Computed values

With PET-OMAD-S (machine-learned potential), we obtain for Ba substituting for Sc (8-fold site) in Sc5Si3 [P63/mcm] (1 in 20) a substitution energy of 3.35 eV.
Calculations on S substituting for Te in Na3TeF [Pm-3m] (1 in 8) with DFT (r2SCAN) yield a median photon energy of the optical transitions of 6.147 eV.